| Compound | System | Method | Remark | Result |
|---|---|---|---|---|
| oxygen vacancy with incorporated selenium near the interface between amorphous Al$_2$O$_3$ and the amorphous InGaZnO$_4$ beneath it | depth in a-InGaZnO$_4$ = 0.2 Å, relative to interface 1 | r²SCAN | one site in one model; a lower structure may be missing; not checked against measurements | binding energy (positive if bound) relative to a free Se atom (Fermi level at the CBM of amorphous InGaZnO4) 1.73 eV |
| a-In–Ga–Zn–O with cation ratio In:Ga:Zn = 2:1:3 | Zn atom (bonded to 5 O at 2.00 to 2.25 Å), pristine structure from quench run 6 | r²SCAN | such values missed their lab check; a learned potential made the glass | quadrupole coupling C_Q of ⁶⁷Zn 18.3 MHz; field-gradient asymmetry η 0.48 |
| a-MgAl$_2$O$_4$ | one He atom, at one cell's bottleneck, in a ring of 3 Al, 1 Mg and 4 O atoms, centred 1.67 Å from the nearest atom of the undisturbed glass, closest contact He to Al 2.06 Å | PBE0-D3(BJ) on r2SCAN+rVV10 geometries | not checked against measurements; a learned potential made the glass | barrier to permeation (highest point of the easiest path through the glass, relative to the free gas) 1.39 eV; barrier to diffusion (highest point of the easiest path through the glass, relative to the lowest site) 1.21 eV |
| amorphous In-Zn-O with In:Zn = 1:1 | In atom (bonded to 6 O at 2.11 to 2.34 Å), pristine structure from quench run 5 | HSE06 on r2SCAN geometries | such values missed their lab check, which had only other elements; a learned potential made the glass | quadrupole coupling C_Q of ¹¹⁵In -88 MHz |